Within DD-r2SCAN, the S_O defect in baddeleyite-type HfO2 (O site, CN = 3 (Hf), d_avg = 2.08 Å, M = 0 μB (q = +8), 1 μB (q = +7)) (remark: it has rearranged away from the named sites; the same atoms are lower as another defect; one charge is never the lowest (negative U); an unsure charge correction; the carrier changes its orbital on the way; one vibration describes it poorly; such barriers missed their lab check, and real ones can be far lower) is found to have a non-radiative electron-capture barrier by Marcus theory, starting from charge state +8 of 0.27 eV.
The Ge_N defect in wurtzite GaN (space group P6_3mc) (μ_tot(q = +1) = 2 μB, μ_tot(q = 0) = 1 μB) was studied in HSE06 (remark: such barriers missed their lab check, and real ones can be far lower), where its non-radiative electron-capture barrier by Marcus theory, starting from charge state +1 equals 0.84 eV and its E_b (Marcus), hole capture, q = 0 equals 0.29 eV.
Within HISS, the Co_i defect in α-Al2O3 (space group R-3c) (μ_tot(q = -1) = 0 μB, μ_tot(q = -2) = 1 μB) (remark: a lower electronic state was found; the carrier changes its orbital on the way; one vibration describes it poorly; from an extrapolated curve; such barriers missed their lab check, and real ones can be far lower) is found to have a non-radiative electron-capture barrier by Marcus theory, starting from charge state -1 of 0.40 eV.
Within HISS, the V_In defect in zincblende InP (space group F-43m) (μ_tot(q = -1) = 2 μB, μ_tot(q = -2) = 1 μB) (remark: the same atoms are lower as another defect; the spin is unsure; the carrier changes its orbital on the way; such barriers missed their lab check, and real ones can be far lower) is found to have a non-radiative electron-capture barrier by Marcus theory, starting from charge state -1 of 0.06 eV and an E_b (Marcus), hole capture, q = -2 of 0.15 eV.
The V_Ga defect in beta-Ga2O3 (space group C2/m) (Ga site in a shell of 4 O, mean radius 1.84 Å, charge states -1 and -2 with net moments of 2 μB and 1 μB respectively, the -2 state being metastable) was studied in HISS (remark: one charge is never the lowest (negative U); the host also self-traps holes; such barriers missed their lab check, and real ones can be far lower), where its E_b (Marcus), hole capture, q = -2 equals 0.38 eV.
Within HISS, the V_Ge–N_Ge pair in diamond-cubic Ge (μ_tot(q = -1) = 0 μB, μ_tot(q = -2) = 1 μB) (remark: the spin is unsure; such barriers missed their lab check, and real ones can be far lower) is found to have a non-radiative electron-capture barrier by Marcus theory, starting from charge state -1 of 0.26 eV.
C on O's site in α-quartz SiO2 (space group P3221) (net spin 2 μB at charge 0 and 1 μB at charge -1) was studied in HSE06 (remark: such barriers missed their lab check, and real ones can be far lower), where its non-radiative electron-capture barrier by Marcus theory, starting from charge state 0 equals 0.37 eV.
The H_i–Pt_Si pair in c-Si (μ_tot(q = +1) = 0 μB, μ_tot(q = 0) = 1 μB) was studied in HSE06 (remark: other motions may carry the capture; such barriers missed their lab check, and real ones can be far lower), where its E_b (Marcus), hole capture, q = 0 equals 0.04 eV.
Within HISS, Li on Zn's site next to a vacancy of O in InGaZnO4 (space group P2/m) (with its cations ordered, on the O site with 3 In + 1 Zn neighbours at a mean 2.12 Å, net spin 0 μB at charge +1 and 1 μB at charge 0, in a metastable form at charge +1) (remark: one charge is never the lowest (negative U); from an extrapolated curve; such barriers missed their lab check, and real ones can be far lower) is found to have a non-radiative electron-capture barrier by Marcus theory, starting from charge state +1 of 0.09 eV and an E_b (Marcus), hole capture, q = 0 of 1.46 eV.
Within HISS, a vacancy of Al in wurtzite AlN (space group P63mc) (net spin 3 μB at charge 0 and 2 μB at charge -1) (remark: such barriers missed their lab check, and real ones can be far lower) is found to have an E_b (Marcus), hole capture, q = -1 of 0.79 eV.
The V_C–Ti_Si pair in 4H-SiC (space group P6_3mc) (hexagonal C site plus cubic (k) Si site, M(q = +2) = 0 μ_B, M(q = +1) = 1 μ_B) was studied in r2SCAN (remark: such barriers missed their lab check, and real ones can be far lower), where its non-radiative electron-capture barrier by Marcus theory, starting from charge state +2 equals 1.79 eV, its classical barrier for hole capture at charge state +1 (configuration-coordinate diagram) equals 0.00 eV and its E_b (Marcus), hole capture, q = +1 equals 0.00 eV.
The Ru_Zr defect in monoclinic ZrO2 (space group P2_1/c) (μ_tot(q = +1) = 3 μB, μ_tot(q = 0) = 2 μB) was studied in DD-r2SCAN (remark: such barriers missed their lab check, and real ones can be far lower), where its non-radiative electron-capture barrier by Marcus theory, starting from charge state +1 equals 2.44 eV.
The Ir_i defect in cubic GaAs (μ_tot(q = +2) = 1 μB, μ_tot(q = +1) = 2 μB) was studied in HISS (remark: the spin is unsure; such barriers missed their lab check, and real ones can be far lower), where its E_b (Marcus), hole capture, q = +1 equals 0.00 eV.
The Zn_Si defect in beta-Si3N4 (μ_tot(q = -1) = 1 μB, μ_tot(q = -2) = 0 μB) was studied in HISS (remark: such barriers missed their lab check, and real ones can be far lower), where its E_b (Marcus), hole capture, q = -2 equals 0.27 eV.
Within HISS, the Sn_Zn defect in zincblende ZnS (μ_tot(q = +2) = 0 μB, μ_tot(q = +1) = 1 μB) (remark: such barriers missed their lab check, and real ones can be far lower) is found to have a non-radiative electron-capture barrier by Marcus theory, starting from charge state +2 of 0.36 eV, a classical barrier for hole capture at charge state +1 (configuration-coordinate diagram) of 0.61 eV and an E_b (Marcus), hole capture, q = +1 of 0.46 eV.
Within r2SCAN, the V_Zn defect in wurtzite ZnO (μ_tot(q = +1) = 3 μB, μ_tot(q = 0) = 2 μB) (remark: one charge would lose its carrier to a band; depends on the cell's size; such barriers missed their lab check, and real ones can be far lower) is found to have a non-radiative electron-capture barrier by Marcus theory, starting from charge state +1 of 1.64 eV, a classical barrier for hole capture at charge state 0 (configuration-coordinate diagram) of 0.18 eV and an E_b (Marcus), hole capture, q = 0 of 0.18 eV.
The Zn_Si defect in sinoite (Si2N2O) (μ_tot(q = -1) = 1 μB, μ_tot(q = -2) = 0 μB) was studied in r2SCAN (remark: such barriers missed their lab check, and real ones can be far lower), where its E_b (Marcus), hole capture, q = -2 equals 0.42 eV.
The V_Si defect in zircon-type HfSiO4 (μ_tot(q = 0) = 2 μB, μ_tot(q = -1) = 1 μB) was studied in DD-r2SCAN (remark: the same atoms are lower as another defect; such barriers missed their lab check, and real ones can be far lower), where its E_b (Marcus), hole capture, q = -1 equals 0.33 eV.
A vacancy of O next to interstitial H in bixbyite In2O3 (space group Ia-3) (net spin 0 μB at charge +3 and 1 μB at charge +2) was studied in r2SCAN (remark: one charge is never the lowest (negative U); the pair isn't bound at some charges; the host also self-traps holes; from an extrapolated curve; such barriers missed their lab check, and real ones can be far lower), where its E_b (Marcus), hole capture, q = +2 equals 0.80 eV.